Computed values

At the DFT-PBE level, YNb3O6 (P-62m) shows a calculated least direct gap of 1.52 eV.
According to DFT (r2SCAN), Hf4Ti2C (R-3m) has a magnetic moment of 0.00 μB/atom.
At the DFT-PBEsol level, tetragonal ThOTe (thorium oxide telluride) (P4/nmm, No. 129) shows a magnetic moment of 0.00 μB/atom.
According to r2SCAN+rVV10, tetragonal Mn₃SeS₂ (I4/mmm, No. 139) has a formation energy of -1.01 eV/atom.